{"compound": "the bcc Mo(110) / 4 atomic planes of fcc Al(111) / bcc Mo(110) junction", "system": "listed from the bottom up, strained by up to 2.8%, close-packed rows parallel", "method": "DFT-r2SCAN", "remark": "this method missed its lab check; an idealized interface; a layer is distorted or partly rebuilt", "work of adhesion (between the Al and the upper Mo) [J/m²]": 4.01}